First-principles data

HISS run on PbSnSSe (space group Cm) finished: computed band gap = 1.5 eV
HSE06 run on GaIn3P3Sb (space group Amm2, orthorhombic) finished: computed band gap = 0.8 eV
LDA run on NiSn(10-11) (space group P6/mmm, hexagonal), 11.4 Å film finished: computed band gap = 0.0 eV
HSE06 run on NRhTi2 (space group R-3m, rhombohedral) finished: computed band gap = 0.0 eV
HSE06 run on OZn(001) (space group Pnma, orthorhombic), 7.8 Å film finished: computed band gap = 3.0 eV; vs experiment: bulk OZn (P63mc): band gap 3.4 eV (0 K)
r2SCAN run on ZrCuSn (space group P-6m2), (11-20) surface, 6.6 Å film finished: computed band gap = 0.0 eV
HSE06 run on Mo2V3(11-20) (space group R-3m, rhombohedral), 4.2 Å film finished: computed band gap = 0.0 eV
mTASK run on Sc4SnC2Se (space group P-6m2), (11-20) surface, 8.5 Å film finished: computed band gap = 0.5 eV
HSEsol run on CsAcS2 (space group R-3m), (11-20) surface, 11.1 Å film finished: computed band gap = 3.0 eV
r2SCAN run on Pd4Zn5Zr(110) (space group P4/mmm, tetragonal), 8.7 Å film finished: computed band gap = 0.0 eV
HSEsol run on IO4Rb(001) (space group I41/a, tetragonal), 12.9 Å film finished: computed band gap = 4.7 eV
r2SCAN+SOC run on GeMo3Si5(010) (space group Imm2, orthorhombic), 19.3 Å film finished: computed band gap = 0.0 eV
HSE06 run on AuBi2Sb(10-10) (space group R-3m, rhombohedral), 5.0 Å film finished: computed band gap = 0.0 eV
MS2 run on KNaRbSb (space group F-43m, cubic) finished: computed band gap = 1.2 eV
BEEF-vdW run on InAlSe2 (space group Cc), (010) surface, 8.7 Å film finished: computed band gap = 2.1 eV
PBEsol+DMFT run on AlCo2Fe2(10-11) (space group R-3m, rhombohedral), 9.9 Å film finished: computed band gap = 0.0 eV